Calculations on Zr3SiO4 (Imm2) with DFT (PBEsol) yield a density of electronic states g(E) within roughly 0.2 eV on either side of the Fermi level of 0.342 states/eV per atom.

Calculations on CeIr5 (P6/mmm) (at 10 GPa) with r2SCAN meta-GGA yield a density of electronic states g(E) within roughly 0.2 eV on either side of the Fermi level of 1.073 states/eV per atom.

Calculations on trigonal SbGaAs2 (P3m1) with rSCAN yield a density of electronic states g(E) within roughly 0.2 eV on either side of the Fermi level of 0.142 states/eV per atom.

Calculations on Ba2FeNbO6 (P4/mmm) (+3% uniaxial strain along [100]) with DFT (PBEsol) (remark: not the ground state) yield a density of electronic states g(E) within roughly 0.2 eV on either side of the Fermi level of 0.277 states/eV per atom, a DOS spin polarization near E_F of -37.05 %, a largest on-site spin moment of 3.327 Bohr magnetons, a strain energy per atom of 8.095 meV per atom and a uniaxial stress σ (positive in tension) of 6.554 GPa.

With DFT-LDA, we obtain for tetragonal BiMgBaCl (P4/nmm) a density of electronic states g(E) within roughly 0.2 eV on either side of the Fermi level of 0.282 states/eV per atom.

With r2SCAN+SOC, we obtain for rhombohedral GaHg2AgY4 (R-3m) a density of electronic states g(E) within roughly 0.2 eV on either side of the Fermi level of 0.721 states/eV per atom.

Calculations on monoclinic IrTi3Si4 (Pm) ((001) in-plane biaxial strain of -1.6%) with r2SCAN meta-GGA yield a density of electronic states g(E) within roughly 0.2 eV on either side of the Fermi level of 0.520 states/eV per atom, a strain energy per atom of 6.019 meV per atom and an average of the two in-plane principal stresses (tension taken as positive) of -3.978 GPa.

With PW91, we obtain for tetragonal RuSrO3 (I4/mcm) (+3% axial strain in the [110] direction) a density of electronic states g(E) within roughly 0.2 eV on either side of the Fermi level of 0.467 states/eV per atom, a DOS spin polarization near E_F of -34.74 % and a largest on-site spin moment of 1.275 Bohr magnetons. In experiments on unstrained RuSrO3 (perovskite, Pnma), the ordered moment is 1.4 μB (for Ru, neutron diffraction).

With SCAN, we obtain for trigonal GaCuOS (P3m1) a density of electronic states g(E) within roughly 0.2 eV on either side of the Fermi level of 0.273 states/eV per atom and an average electron speed at the Fermi level of 3.962 10⁵ m/s.

Calculations on tetragonal Sn2Ag3Ni3 (P-4m2) with DFT-LDA yield a density of electronic states g(E) within roughly 0.2 eV on either side of the Fermi level of 0.488 states/eV per atom.

With r2SCAN+rVV10, we obtain for tetragonal Al2NbTi (P4/mmm) a density of electronic states g(E) within roughly 0.2 eV on either side of the Fermi level of 0.587 states/eV per atom.

With DFT (PBE), we obtain for tetragonal GaIn3Pt2 (P-4m2) (at p = 3 GPa) a density of electronic states g(E) within roughly 0.2 eV on either side of the Fermi level of 0.395 states/eV per atom.

With DFT (PBE), we obtain for monoclinic CoMnSb2As2 (Pm) (at p = 4 GPa) a density of electronic states g(E) within roughly 0.2 eV on either side of the Fermi level of 0.591 states/eV per atom, a DOS spin polarization near E_F of -48.18 % and a largest on-site spin moment of 1.006 Bohr magnetons.

Calculations on tetragonal Nb2HfN3 (I4/mmm) (+2% [001] uniaxial strain, lateral dimensions fixed) with DFT (PBEsol) yield a density of electronic states g(E) within roughly 0.2 eV on either side of the Fermi level of 0.360 states/eV per atom, a strain energy per atom of 6.946 meV per atom and a uniaxial stress σ (positive in tension) of 9.990 GPa.

Calculations on tetragonal AlZnMn2 (P4/mmm) (+1.6% [001] uniaxial strain, lateral dimensions fixed) with DFT (PBE) yield a density of electronic states g(E) within roughly 0.2 eV on either side of the Fermi level of 0.692 states/eV per atom, an average electron speed at the Fermi level of 3.725 10⁵ m/s, a DOS spin polarization near E_F of -46.92 % and a largest on-site spin moment of 2.580 Bohr magnetons.

With DFT (PBE), we obtain for rhombohedral GaCuO2 (R3m) a density of electronic states g(E) within roughly 0.2 eV on either side of the Fermi level of 0.357 states/eV per atom.

With DFT (PBEsol), we obtain for trigonal WZrC (P3m1) ((11-20) in-plane biaxial strain of -1.5%) a density of electronic states g(E) within roughly 0.2 eV on either side of the Fermi level of 0.575 states/eV per atom and an average electron speed at the Fermi level of 2.235 10⁵ m/s.

Calculations on rhombohedral SnInAu2Sb2 (R3m) with DFT (PBE) yield a density of electronic states g(E) within roughly 0.2 eV on either side of the Fermi level of 0.438 states/eV per atom.

With DFT (PBEsol), we obtain for a two-dimensional crystal of Nb2InScS4Se4 (+2% in-plane biaxial strain) (remark: doubtful) a density of electronic states g(E) within roughly 0.2 eV on either side of the Fermi level of 0.146 states/eV per atom.

Calculations on monoclinic FeMoB8 (C2/m) (-2.25% axial strain in the [010] direction) with DFT (PBE) yield a density of electronic states g(E) within roughly 0.2 eV on either side of the Fermi level of 0.127 states/eV per atom, a strain energy per atom of 5.988 meV per atom and a uniaxial stress σ (positive in tension) of -10.53 GPa.

With DFT-LDA, we obtain for hexagonal Ag2B3 (P6_3/mmc) (using the Ru2B3 cell parameters) (remark: doubtful) a density of electronic states g(E) within roughly 0.2 eV on either side of the Fermi level of 0.265 states/eV per atom.

Calculations on Fe3NiB2 (Fmm2) with DFT (PBEsol) yield a density of electronic states g(E) within roughly 0.2 eV on either side of the Fermi level of 0.732 states/eV per atom, a DOS spin polarization near E_F of -17.49 % and a largest on-site spin moment of 2.009 Bohr magnetons.

With AM05, we obtain for rhombohedral Ni3PdCo3 (R3) a density of electronic states g(E) within roughly 0.2 eV on either side of the Fermi level of 1.037 states/eV per atom, a DOS spin polarization near E_F of -72.21 % and a largest on-site spin moment of 1.798 Bohr magnetons.

Calculations on trigonal WNiS3Se (P3m1) (at p = 3 GPa) with DFT-LDA yield a density of electronic states g(E) within roughly 0.2 eV on either side of the Fermi level of 0.434 states/eV per atom.

With DFT (PBEsol), we obtain for Fe4CoPdNi2 (Amm2) a density of electronic states g(E) within roughly 0.2 eV on either side of the Fermi level of 0.961 states/eV per atom, a DOS spin polarization near E_F of -63.67 % and a largest on-site spin moment of 2.632 Bohr magnetons.

With DFT-LDA, we obtain for hexagonal InPtY (P-62m) a density of electronic states g(E) within roughly 0.2 eV on either side of the Fermi level of 0.658 states/eV per atom.

Calculations on AgCuIn (Imm2) (at 3 GPa) with vdW-DF yield a density of electronic states g(E) within roughly 0.2 eV on either side of the Fermi level of 0.268 states/eV per atom and an average electron speed at the Fermi level of 11.76 10⁵ m/s.

With DFT (PBEsol), we obtain for cubic ScNi (Pm-3m) a density of electronic states g(E) within roughly 0.2 eV on either side of the Fermi level of 0.640 states/eV per atom and an average electron speed at the Fermi level of 6.203 10⁵ m/s.

Calculations on Ce3Ga (Pm-3m) with PBE+SOC yield a density of electronic states g(E) within roughly 0.2 eV on either side of the Fermi level of 2.876 states/eV per atom and an average electron speed at the Fermi level of 1.395 10⁵ m/s.

Calculations on hexagonal VMoS4 (P-6m2) ((0001) in-plane biaxial strain of +0.5%) with LDA (VWN) yield a density of electronic states g(E) within roughly 0.2 eV on either side of the Fermi level of 0.519 states/eV per atom and a largest on-site spin moment of 0.000 Bohr magnetons.

With BLYP, we obtain for orthorhombic WP2 a density of electronic states g(E) within roughly 0.2 eV on either side of the Fermi level of 0.177 states/eV per atom.

With DFT (PBE), we obtain for Co2VSi (Fm-3m) (on the lattice of Co2FeSi) a density of electronic states g(E) within roughly 0.2 eV on either side of the Fermi level of 0.910 states/eV per atom, an average electron speed at the Fermi level of 1.984 10⁵ m/s, a DOS spin polarization near E_F of 45.99 % and a largest on-site spin moment of 1.034 Bohr magnetons.